## m-HfO2, nearest-neighbor F(i)–C(O) pair, charge 0, spin 1/2, on the O site with 3 Hf at a mean 2.08 Å, about C1 symmetry, nucleus: O with 3 Hf at 2.02 to 2.11 Å, 2.69 Å from the atom with the most spin
HSE06 hybrid DFT results
remark: a lower, rearranged state exists
isotropic ¹⁷O HFCC: -8.80 MHz
axial component of the ¹⁷O hyperfine tensor, (A∥ − A_iso)/2: -2.79 MHz
quadrupolar coupling constant χ of oxygen-17: 1.37 MHz
quadrupolar asymmetry parameter ηQ: 0.59
local spin population from Voronoi analysis: 0.017 electrons
Ns↑ − Ns↓ in the atom's PAW sphere: 0.001 electrons